DFT results

Compound, Space group, System, Functional, "avg. phonon linewidth/frequency (600 K, BTE, ML potential) [%]"
CaCrP2O7, P-1, temperature: 600, "Boltzmann equation in PET-OMat, on a structure that the potential relaxed and DFT didn't", 10.48
Sr4Al6WO16, I-4, temperature: 600, "Boltzmann equation in PET-MAD, on a structure that the potential relaxed and DFT didn't", 16.30
Ba3LaAl3O9, R-3m, temperature: 600, "Boltzmann equation in PET-MAD, on a structure that the potential relaxed and DFT didn't", 10.80
BaSr2Al2O6, R32, temperature: 600, "Boltzmann equation in PET-MAD, on a structure that the potential relaxed and DFT didn't", 11.50